Calculated properties

At the DFT-r2SCAN level, TmPd5Si (space group P4/mmm) (remark: 4f moments left out) shows a magnetization M of 0.00 Bohr magnetons per atom.

At the DFT-r2SCAN level, suolunite (Ca2Si2O5(OH)2·H2O) shows a magnetization M of 0.00 Bohr magnetons per atom.

According to DFT-r2SCAN, CaCdPb (space group P-62m) has a magnetization M of 0.00 Bohr magnetons per atom.

According to DFT-PBEsol, TiTa3C4 (space group Pm-3m) has a magnetization M of 0.00 Bohr magnetons per atom.

At the DFT-r2SCAN level, Y2Si (space group Cmcm) shows a magnetization M of 0.00 Bohr magnetons per atom.

According to DFT-r2SCAN, Rb2TiSi6O15 (space group Cc) has a magnetization M of 0.00 Bohr magnetons per atom.

According to DFT-r2SCAN, Sr2Ir3O8 (space group R-3m) (remark: the magnetic order is undecided) has a magnetization M of 0.07 Bohr magnetons per atom.

At the DFT-r2SCAN level, Sr2NiIrO6 (space group I4/m) shows a magnetization M of 0.00 Bohr magnetons per atom.

At the DFT-r2SCAN level, CdAlON (space group Pca21) shows a magnetization M of 0.00 Bohr magnetons per atom.

According to r2SCAN+rVV10, Ta3Ga2 (space group P4/mbm) has a magnetization M of 0.00 Bohr magnetons per atom.

According to r2SCAN+rVV10, K2GeTe5 (space group I4/mcm) has a magnetization M of 0.00 Bohr magnetons per atom.

According to DFT-r2SCAN, Mg2ZrCu (space group P4/mmm) has a magnetization M of 0.00 Bohr magnetons per atom.

At the r2SCAN+U level, Ti9O17 (space group P-1) shows a magnetization M of 0.00 Bohr magnetons per atom.

At the DFT-r2SCAN level, CsDySe2 (space group R-3m) (remark: 4f moments left out) shows a magnetization M of 0.00 Bohr magnetons per atom.

At the r2SCAN+rVV10 level, T′-La2PdO4 (space group I4/mmm) shows a magnetization M of 0.00 Bohr magnetons per atom.

At the DFT-r2SCAN level, Tb4PTe3 (space group Cmmm) (remark: 4f moments left out) shows a magnetization M of 0.00 Bohr magnetons per atom.

According to r2SCAN+rVV10, Ca4NF5 (space group Immm) has a magnetization M of 0.00 Bohr magnetons per atom.

According to DFT-r2SCAN, YBi7Zn16V8O48 (space group P1) has a magnetization M of 0.00 Bohr magnetons per atom.

According to DFT-r2SCAN, Sr2Pd6As (space group Fm-3m) has a magnetization M of 0.00 Bohr magnetons per atom.

According to DFT-r2SCAN, Sc7ZrMo12O48 (space group P1) has a magnetization M of 0.00 Bohr magnetons per atom.

At the DFT-r2SCAN level, Mg2PtGe2 (space group C2/m) shows a magnetization M of 0.00 Bohr magnetons per atom.

According to r2SCAN+rVV10, Y2CSe (space group P63/mmc) has a magnetization M of 0.00 Bohr magnetons per atom.

At the DFT-r2SCAN level, B2 LaZn shows a magnetization M of 0.00 Bohr magnetons per atom.

According to DFT-r2SCAN, BaAu2Zn3 (space group C2/m) has a magnetization M of 0.00 Bohr magnetons per atom.